Calculated properties

At the r2SCAN level, Hf on Al's site next to Hf on Al's site in wurtzite AlN [P63mc] (in its lowest form at each charge) (remark: not checked against measurements) shows a lowest principal elastic dipole moment at charge +1 and EF = Ev (positive sign: defect expands the lattice) of 19.8 eV, an intermediate principal double-force moment of the defect (elastic dipole, positive = expansive), charge +1, Fermi level at the top of the valence band of 22.5 eV and a P1 in the +1 charge state for EF = Ev (elastic dipole principal values ordered P1 ≥ P2 ≥ P3, positive for dilatation of the crystal) of 25.0 eV.
According to r2SCAN, a Ga atom (bonded to 5 O; 3.91 Å from the defect) at an O vacancy (charge +2; the missing O was bonded to 3 Ga; nearest metals Ga at 1.9 Å, Ga at 2.6 Å, Ga at 2.8 Å, Ga at 3.0 Å and Ga at 3.0 Å) in non-crystalline Ga-Zn oxide of metal composition Ga:Zn = 5:1 (remark: not checked against measurements; a learned potential made the glass; includes a lasting rearrangement of the glass; without the cell's charged background, about 0.2 eV higher per unit of positive charge; with the core hole its sign may differ) has an initial-state ΔBE(Ga 1s) vs. the Ga mean in the defect-free film of -0.23 eV and a ΔEB(Ga 1s, initial state) with respect to the same site in the defect-free cell of -0.06 eV.
According to r2SCAN+rVV10//rev-vdW-DF2, the surface reaction CH2CHCHCH2(a) → CH2CHCHCH(a) + H(a) on the Si termination of hexagonal MoSi2(10-11) (remark: not checked against measurements) has a ΔE_rxn (species adsorbed separately) of -0.30 eV.
According to HSE06, C on O's site next to interstitial Cu in alpha-quartz SiO2 [P3221] (in its lowest form at each charge) (remark: the supercell may bias an open shell's anisotropy; not checked against measurements) has a rate of change of formation energy with (001) in-plane biaxial tensile strain at charge 0 of -106 meV/%, a strain sensitivity of the defect formation energy under [100] uniaxial tensile stress, signed minimum over orientations (q = 0) of -68 meV/% and a dE_f/dε for uniaxial stress ∥ [100] (ε > 0 in tension, q = 0, max. over orientations) of -42 meV/%.